| Crystal | Symmetry | Case | Theory | Result |
|---|---|---|---|---|
| BiCdO2Cl | P2_1/m | at a temperature of 300 K | r2SCAN+rVV10 | lattice thermal conductivity 2.5 W/(m K); isotopically pure lattice thermal conductivity 2.5 W/(m K); lattice thermal conductivity in 100 nm grains 1.9 W/(m K); lattice thermal diffusivity 1.3 mm²/s; isochoric heat capacity 1.95 MJ/(m³ K); heat capacity weighted anharmonic linewidth percent of frequency 3.7 |
| CsBiZnTe3 | Cmcm | at a temperature of 300 K | r2SCAN+rVV10 | lattice thermal conductivity 0.91 W/(m K); isotopically pure lattice thermal conductivity 0.91 W/(m K); lattice thermal conductivity in 100 nm grains 0.76 W/(m K); lattice thermal diffusivity 0.81 mm²/s; isochoric heat capacity 1.12 MJ/(m³ K); heat capacity weighted anharmonic linewidth percent of frequency 3.6 |
| Han purple (BaCuSi2O6) | I4_1/acd | at a temperature of 300 K | r²SCAN | lattice thermal conductivity 1.8 W/(m K); isotopically pure lattice thermal conductivity 1.8 W/(m K); lattice thermal conductivity in 100 nm grains 1.7 W/(m K); lattice thermal diffusivity 0.89 mm²/s; isochoric heat capacity 2.04 MJ/(m³ K); heat capacity weighted anharmonic linewidth percent of frequency 3.1 |
| Co2O3 | Pbca | at 300 K | r2SCAN+U | lattice thermal conductivity 61 W/(m K); isotopically pure lattice thermal conductivity 62 W/(m K); lattice thermal conductivity in 100 nm grains 26 W/(m K); lattice thermal diffusivity 19 mm²/s; isochoric heat capacity 3.19 MJ/(m³ K); heat capacity weighted anharmonic linewidth percent of frequency 0.30 |
| MnTiO3 | Cmcm | at a temperature of 300 K | r2SCAN+U | lattice thermal conductivity 6.2 W/(m K); isotopically pure lattice thermal conductivity 6.2 W/(m K); lattice thermal conductivity in 100 nm grains 4.2 W/(m K); lattice thermal diffusivity 3.0 mm²/s; isochoric heat capacity 2.07 MJ/(m³ K); heat capacity weighted anharmonic linewidth percent of frequency 3.8 |
| ZnBeGe2N4 | I-4 | at a temperature of 300 K | r²SCAN | lattice thermal conductivity 51 W/(m K); isotopically pure lattice thermal conductivity 60 W/(m K); lattice thermal conductivity in 100 nm grains 18 W/(m K); lattice thermal diffusivity 19 mm²/s; isochoric heat capacity 2.64 MJ/(m³ K); heat capacity weighted anharmonic linewidth percent of frequency 0.34 |
| LiBeSb | P6_3mc | at a temperature of 300 K | r²SCAN | lattice thermal conductivity 9.4 W/(m K); isotopically pure lattice thermal conductivity 9.6 W/(m K); lattice thermal conductivity in 100 nm grains 6.1 W/(m K); lattice thermal diffusivity 4.5 mm²/s; isochoric heat capacity 2.09 MJ/(m³ K); heat capacity weighted anharmonic linewidth percent of frequency 2.2 |
| β-AgGaO2 | - | at a temperature of 300 K | r²SCAN | lattice thermal conductivity 0.88 W/(m K); isotopically pure lattice thermal conductivity 0.89 W/(m K); lattice thermal conductivity in 100 nm grains 0.84 W/(m K); lattice thermal diffusivity 0.36 mm²/s; isochoric heat capacity 2.46 MJ/(m³ K); heat capacity weighted anharmonic linewidth percent of frequency 6.8 |
| SrCu2O3 | Cmmm | at a temperature of 600 K | r²SCAN | lattice thermal conductivity 4.0 W/(m K); isotopically pure lattice thermal conductivity 4.0 W/(m K); lattice thermal conductivity in 100 nm grains 3.2 W/(m K); lattice thermal diffusivity 1.3 mm²/s; isochoric heat capacity 2.99 MJ/(m³ K); heat capacity weighted anharmonic linewidth percent of frequency 5.4 |
| BiSc3S6 | P21/m | at 300 K | r²SCAN | lattice thermal conductivity 1.6 W/(m K); isotopically pure lattice thermal conductivity 1.6 W/(m K); lattice thermal conductivity in 100 nm grains 1.4 W/(m K); lattice thermal diffusivity 0.89 mm²/s; isochoric heat capacity 1.80 MJ/(m³ K); heat capacity weighted anharmonic linewidth percent of frequency 3.1 |
| GdF3 | Pnma | at 600 K | r²SCAN | lattice thermal conductivity (a) 2.4 W/(m K); lattice thermal conductivity (b) 2.4 W/(m K); lattice thermal conductivity (c) 1.8 W/(m K) |
| Ba2AlRuO6 | Fm-3m | at a temperature of 600 K | r²SCAN | lattice thermal conductivity 4.2 W/(m K); isotopically pure lattice thermal conductivity 4.2 W/(m K); lattice thermal conductivity in 100 nm grains 3.2 W/(m K); lattice thermal diffusivity 1.3 mm²/s; isochoric heat capacity 3.17 MJ/(m³ K); heat capacity weighted anharmonic linewidth percent of frequency 5.4 |